DFT results

Si2CGe (Pmn21) (-0.75% biaxial strain in the (001) plane) was studied in GFN1-xTB (tight binding), where its density of states N(E) averaged over approximately E_F ± 0.2 eV equals 0.066 states/eV per atom, its strain energy E_s equals 1.093 meV per atom and its ⟨σ_∥⟩ (tension positive) equals -1.404 GPa.

Within PBE+SOC, NbMoSSe3 (P3m1) is found to have a density of states N(E) averaged over approximately E_F ± 0.2 eV of 0.454 states/eV per atom.

Ga1 Mn6 N2 Pd1 (Fm3̄m) was studied in LDA, where its density of states N(E) averaged over approximately E_F ± 0.2 eV equals 1.103 states/eV per atom, its spin polarization near the Fermi level equals 1.65 % and its largest on-site spin moment equals 0.275 μ_B.

Within PBE+D3(BJ), As1 B1 In1 Sb1 (P3m1) is found to have a density of states N(E) averaged over approximately E_F ± 0.2 eV of 0.045 states/eV per atom.

Within MS2, orthorhombic copper germanium selenide (+0.5% biaxial strain in the (001) plane) is found to have a density of states N(E) averaged over approximately E_F ± 0.2 eV of 0.135 states/eV per atom.

TaVN2 (P-6m2) (+2.4% biaxial strain in the (10-10) plane) was studied in SCAN (remark: doubtful), where its density of states N(E) averaged over approximately E_F ± 0.2 eV equals 0.059 states/eV per atom.

A nanosheet of Ta1 Te4 W1 was studied in PBE, where its density of states N(E) averaged over approximately E_F ± 0.2 eV equals 0.658 states/eV per atom.

C1 Si3 (R3m) was studied in PBE, where its density of states N(E) averaged over approximately E_F ± 0.2 eV equals 0.229 states/eV per atom and its mean Fermi speed equals 8.125 10⁵ m/s.

Within AM05, Hf1 Mo1 N2 (P4/mmm) is found to have a density of states N(E) averaged over approximately E_F ± 0.2 eV of 0.604 states/eV per atom and a mean Fermi speed of 5.133 10⁵ m/s.

Cd5 S1 Se4 (R3̄m) was studied in PBE (remark: doubtful), where its density of states N(E) averaged over approximately E_F ± 0.2 eV equals 0.163 states/eV per atom.

Co2 Ni5 (Immm) (-1% uniaxial strain along [100]) was studied in PBEsol, where its density of states N(E) averaged over approximately E_F ± 0.2 eV equals 1.256 states/eV per atom, its spin polarization near the Fermi level equals -74.45 %, its largest on-site spin moment equals 1.650 μ_B, its strain energy E_s equals 1.046 meV per atom and its σ (uniaxial, tension positive) equals -3.273 GPa.

C49 zirconium disilicide (+0.5% biaxial strain in the (001) plane) was studied in PBEsol, where its density of states N(E) averaged over approximately E_F ± 0.2 eV equals 0.230 states/eV per atom, its strain energy E_s equals 0.680 meV per atom and its ⟨σ_∥⟩ (tension positive) equals 1.262 GPa.

Within r2SCAN, OsFeSb3As (Pm) (remark: doubtful) is found to have a density of states N(E) averaged over approximately E_F ± 0.2 eV of 0.096 states/eV per atom.

Within r2SCAN, Ru2 Ta1 V1 (P4/mmm) is found to have a density of states N(E) averaged over approximately E_F ± 0.2 eV of 0.854 states/eV per atom and a mean Fermi speed of 3.770 10⁵ m/s.

dicobalt silicide (P6₃/mmc) (at 16 GPa) was studied in PBEsol, where its density of states N(E) averaged over approximately E_F ± 0.2 eV equals 0.772 states/eV per atom.

Mg1 Mn1 (Pm3̄m) (on the lattice of LiMg) was studied in LDA, where its density of states N(E) averaged over approximately E_F ± 0.2 eV equals 0.967 states/eV per atom, its mean Fermi speed equals 3.751 10⁵ m/s, its spin polarization near the Fermi level equals -57.38 % and its largest on-site spin moment equals 3.698 μ_B.

Within PW91, B1 Mn1 Nb1 (P6̄2m) (remark: doubtful) is found to have a density of states N(E) averaged over approximately E_F ± 0.2 eV of 0.413 states/eV per atom.

Within PBE, cubic BaFeO₃ (Pm3̄m) is found to have a density of states N(E) averaged over approximately E_F ± 0.2 eV of 0.228 states/eV per atom, a spin polarization near the Fermi level of -21.03 % and a largest on-site spin moment of 2.818 μ_B.

S1 Sb2 (P4/nmm) was studied in r2SCAN+rVV10, where its density of states N(E) averaged over approximately E_F ± 0.2 eV equals 0.503 states/eV per atom.

Mg4 P2 Pb1 Sb2 (P4/mmm) (on the lattice of Mg4PbP2As2) was studied in PBEsol, where its density of states N(E) averaged over approximately E_F ± 0.2 eV equals 0.535 states/eV per atom.

MnCo7 (Cmm2) was studied in PBE, where its density of states N(E) averaged over approximately E_F ± 0.2 eV equals 1.164 states/eV per atom, its spin polarization near the Fermi level equals -30.21 % and its largest on-site spin moment equals 2.703 μ_B.

Ni1 Pd1 Si2 (Pmn2₁) was studied in PBEsol, where its density of states N(E) averaged over approximately E_F ± 0.2 eV equals 0.291 states/eV per atom, its polycrystalline shear modulus in the Voigt-Reuss-Hill approximation equals 67.77 GPa and its aggregate Young's modulus Y (VRH) equals 179.6 GPa.

Within optB88-vdW, Au1 Ga1 Te2 (P3m1) (-2% biaxial strain in the (0001) plane) is found to have a density of states N(E) averaged over approximately E_F ± 0.2 eV of 0.416 states/eV per atom, a strain energy E_s of 6.716 meV per atom and a ⟨σ_∥⟩ (tension positive) of -1.471 GPa.

Within PBE, Ge1 Ni2 Pt2 Si3 (Pm) (+1.6% biaxial strain in the (100) plane) is found to have a density of states N(E) averaged over approximately E_F ± 0.2 eV of 0.375 states/eV per atom and a ⟨σ_∥⟩ (tension positive) of 3.342 GPa.